clean molybdenum (110) surface, inhibitor layer of acetone (bound by acetone → C3H5O* + ½ H2), 1.54 nm² cell by RPBE//r²SCAN+rVV10 (remark: r2SCAN+rVV10 missed its lab check on layers' densities and losses) -> ΔE per molecule added, θ = 0 → 0.7 nm⁻² -0.72 eV, ΔE per molecule added, θ = 0.7 → 1.3 nm⁻² -0.70 eV, ΔE per molecule added, θ = 1.3 → 2 nm⁻² -0.59 eV, ΔE per molecule added, θ = 2 → 2.6 nm⁻² -0.62 eV, ΔE per molecule added, θ = 2.6 → 3.3 nm⁻² -0.14 eV, ΔE per molecule added, θ = 3.3 → 3.9 nm⁻² 0.35 eV
hydroxylated α-Al2O3(0001), with 15.3 bridging OH per nm², ordered monolayer of the silanetriol C18H40O3Si (O-H* + R-Si(OH)3 → O-Si(OH)2R* + H2O, R = octadecyl) by optB88-vdW on rev-vdW-DF2 geometries (remark: not checked against measurements; the silanes aren't cross-linked; a small difference, which magnifies errors) -> differential reaction energy per molecule from 3.41 to 5.11 molecules/nm² (negative = favorable) -1.1 eV
bare Cu(100) substrate, ordered monolayer of the phosphonic acid C2H7O3P (R-PO(OH)2 → RPO3H* + ½ H2, R = ethyl) by optB88-vdW on rev-vdW-DF2 geometries (remark: not checked against measurements; a small difference, which magnifies errors) -> differential reaction energy per molecule from 3.94 to 4.51 molecules/nm² (negative = favorable) -2.1 eV
methylated a-SiO$_2$ (SiOCH model) with 2.8 Si-CH$_3$ and 1.4 OH per nm², inhibitor layer of hexafluoroacetylacetone (enol) (bound by Hhfac + OH* → C5HO2F6* + H2O), 1.45 nm² cell by optB88-vdW//r²SCAN+rVV10 (remark: r2SCAN+rVV10 missed its lab check on layers' densities and losses; another form might fill its gaps; one patch of a glass that a learned potential made; the slab may have a lower form; this layer may not form) -> ΔE per molecule added, θ = 0 → 0.7 nm⁻² -0.06 eV, ΔE per molecule added, θ = 0.7 → 1.4 nm⁻² 0.80 eV